detailed balance with unit sticking on rev-vdW-DF2 run on HCN adsorbed on Al/Cu-terminated θ-CuAl₂(101) (remark: this method missed its lab check on binding energies) finished: log10 of the desorption rate constant in s⁻¹ (200 °C) = 1.6, log10 of the desorption rate constant in s⁻¹ (300 °C) = 4.3, log10 of the desorption rate constant in s⁻¹ (400 °C) = 6.2
detailed balance with unit sticking on rev-vdW-DF2 run on Al(EtCp)Cl2 adsorbed on Al-terminated NiAl(100) (remark: this method missed its lab check on binding energies; an adsorbate's ring lies on the surface, and has nearly left its metal) finished: log10 of the desorption rate constant in s⁻¹ (200 °C) = -16.9, log10 of the desorption rate constant in s⁻¹ (300 °C) = -10.8, log10 of the desorption rate constant in s⁻¹ (400 °C) = -6.5